Computed values

crystal  space group  method  remark  calculated electronic band gap [eV]
YBiS3  P213  HSE06  -  2.70
PbCdTeO6  P312  r2SCAN  -  1.20
Mg36Hf4BiN3  P-3m1  r2SCAN  -  0.00
B7O2N5F2  P21  DD-r²SCANH  -  7.93
CuV3O8  P-1  HSE06  -  2.39
Sc2Zr8O19  P-4m2  HSE06  -  4.10
ScHfCuAl3  R-3m  r2SCAN  -  0.00
CaCrTeO6  P-31c  HSE06  -  2.78
Hf13Ta3N16  Pm-3m  r2SCAN  -  0.00
Nd6U12Pt23  P-3  r2SCAN  4f levels left out  0.00
CsSc3Te5  P21/m  G0W0 with spin-orbit coupling  -  1.20
CaTbScO4  P212121  HSE06  4f levels left out  6.09